Simulation summary

When trigonal Mg$_4$As$_2$O$_9$ in #165 is calculated with PBE+D4 (remark: doubtful), the harmonic mean of the directional hole effective masses is 2.696 m0.
We ran DFT-PBE on trigonal SnGe$_2$C in #156 (remark: doubtful: it includes the strain energy of another functional's geometry) and found that its formation energy is 0.44 eV atom⁻¹.
When orthorhombic intermetallic IrCu$_3$Al$_8$ in #21 (-3% (010) biaxial strain) is calculated with DFT (r2SCAN), the calculated band-gap energy is 0.00 eV.
We ran PET-OMat-S (machine-learned potential) on Fe2PtNi in Cmmm and found that its Voigt–Reuss–Hill shear modulus is 96.25 GPa, its Hill-averaged Young's modulus is 245.2 GPa, its ν$_H$ is 0.274, its longitudinal sound velocity v$_l$ (polycrystalline) is 5.088 km/s, its transverse elastic wave velocity in the polycrystal is 2.840 km/s and its Debye temperature from elastic wave velocities is 403.4 K.
We ran DFT-PBEsol on orthorhombic intermetallic Mn$_3$FePd$_3$Ni in #44 (+1.5% [100] uniaxial strain) (remark: not the ground state) and found that its total magnetic moment per atom is 2.03 μ_B/atom.
We ran PBE+D3 on Sr2Zn4TlIn in R-3m (remark: without LO-TO splitting) and found that its ω$_{max}$(Γ) is 151 cm-1.
We ran r²SCAN+rVV10 on hexagonal Ti$_2$CS in #194 and found that its calculated band-gap energy is 0.00 eV. In experiments on it, the band gap is 0 eV (MAX phase, a metal, no gap).
When monoclinic manganese metavanadate is calculated with DFT-PBEsol, the largest local magnetic moment (spin contribution) is 4.136 μ_B.
We ran DFT (LDA) on trigonal AlBNAs in #156 and found that its near-Fermi-level density of states (DOS, window half-width ≈ 0.2 eV) is 0.119 states/eV per atom.
When hexagonal MoSeTe in #186 is calculated with PBE+D3(BJ), the formation energy is -0.45 eV atom⁻¹.
When tetragonal intermetallic TaNbRu$_2$ in #123 is calculated with PET-OMat-S (machine-learned potential), the volume per atom is 16.2 Å^3/atom.
When tetragonal Mn$_3$GaN (manganese gallium nitride) in #123 (+1.5% (001) biaxial strain) is calculated with DFT-PBEsol (remark: not the ground state), the total magnetic moment per atom is 0.00 μ_B/atom.